Calculated properties

HSE06 hybrid DFT predicts that CsRb3Ta4O12 (space group R3m) has a calculated E_g of 4.10 eV.
r2SCAN+rVV10 gives HgSnCl2 (space group P-3m1) a volume of 42.4 Å3/atom.
r2SCAN meta-GGA gives Li3NHBr (space group R3m) a calculated smallest valence-to-conduction band separation at the same k-point of 3.93 eV.
r2SCAN+rVV10 predicts that ZrBrCl (space group R3m) has an enthalpy of formation of -1.77 eV per atom.